DFT results

PBEsol ΔSCF on r2SCAN+rVV10 geometries run on pristine (1̄11) facet of m-ZrO₂, surface Zr atom (bonded to 6 O, and to Xe of the adsorbate; 1.2 Å below the adsorbate-free surface's top heavy atom) beside reacted XeF2 (split into Xe (on Zr) and 2 × F (on Zr)), adsorbate coverage of 0.75 per nm² (remark: its lab check passed, but had no case like this; its calibration, in a metal, may not carry over; other products may be lower; less sure for a transition metal in a compound) finished: zirconium 3d5/2 ionisation energy referred to the adsorbate-free surface's vacuum level after calibration against a single measured line = 186.51 eV